Within r2SCAN ΔSCF on r2SCAN+rVV10 geometries, a C atom (bonded to 3 H and N; one of 6 alike) of intact adsorbed HfCp(NMe2)3 on surface-hydroxylated m-HfO2(-111) (2.3 OH_t and 2.3 OH_br per nm²) (coverage = 0.76/nm2) (remark: its lab check passed, but had no case like this) is found to have a binding energy E_b of the carbon 1s level with respect to the vacuum level of the surface without adsorbates (calibrated to one measured line) of 290.53 eV.
Within RPBE ΔSCF on r2SCAN+rVV10 geometries, a C atom (in C4H12N2Si; bonded to 3 H and N; C-N 1.46 Å; one of 2 alike) of reacted SiH2(NMe2)2 (split into C4H12N2Si (on O and Ru) and 2 × H (on Ru)) on Ru(0001), with a quarter layer of O in hcp hollows (2×2) (coverage 0.99 per nm²) (remark: its lab check passed, but had no case like this; other products may be lower; the hole is probably overscreened in this small cell) is found to have a BE(C 1s) relative to the Fermi edge with single-line experimental calibration of 285.47 eV.
A C atom (in C10H24MoN3; bonded to 3 H and C; one of 6 alike) of the adsorbed product of the step O-H* + Mo(NtBu)2(NMe2)2 → O-Mo(NtBu)2(NMe2)* + HNMe2 on α-cristobalite SiO2(101) slab with single (Q3) silanols at a coverage of 4.9 nm⁻² (coverage = 0.61/nm2) was studied in PBEsol ΔSCF on r2SCAN+rVV10 geometries (remark: its lab check passed, but had no case like this; the product may have lower forms), where its binding energy E_b of the carbon 1s level with respect to the vacuum level of the surface without adsorbates (calibrated to one measured line) equals 289.94 eV.
Within PBEsol ΔSCF on r2SCAN+rVV10 geometries, a C atom (in C9H24HfN3; bonded to 3 H and C; one of 3 alike) of the adsorbed product of the step Si-H* + Hf(NEtMe)4 → Si-Hf(NEtMe)3* + HNEtMe on Si(100)-(2×1) with the dangling bond of every dimer atom saturated by one H (coverage = 0.85/nm2) (remark: its lab check passed, but had no case like this; the product may have lower forms) is found to have a binding energy E_b of the carbon 1s level with respect to the vacuum level of the surface without adsorbates (calibrated to one measured line) of 290.09 eV.
A C atom (in C12H11Mo; bonded to H, 2 C and Mo; one of 6 alike) of reacted Mo(C6H6)2 (split into C12H11Mo (on Mo) and H (on Mo)) on Mo(110) (clean surface) (coverage = 0.89/nm2) was studied in r2SCAN ΔSCF on r2SCAN+rVV10 geometries (remark: its lab check passed, but had no case like this; other products may be lower), where its BE(C 1s) relative to the Fermi edge with single-line experimental calibration equals 284.53 eV.
A C atom (in C4H12NSi; bonded to 3 H and Si; one of 2 alike) of reacted SiMe3(NMe2) (split into C4H12NSi (on Ir and O) and CH3 (on O)) on Ir(111), with a quarter layer of O in fcc hollows (2×2) (coverage 0.98 per nm²) was studied in r2SCAN ΔSCF on r2SCAN+rVV10 geometries (remark: its lab check passed, but had no case like this; other products may be lower; the hole is probably overscreened in this small cell), where its BE(C 1s) relative to the Fermi edge with single-line experimental calibration equals 284.18 eV.
Within HSE06 ΔSCF on r2SCAN+rVV10 geometries, a C atom (bonded to 2 H, O and C) of intact adsorbed EtOH on bare monoclinic ZrO2(-111) (coverage 0.75 per nm²) (remark: its lab check passed, but had no case like this) is found to have a binding energy E_b of the carbon 1s level with respect to the vacuum level of the surface without adsorbates (calibrated to one measured line) of 291.88 eV.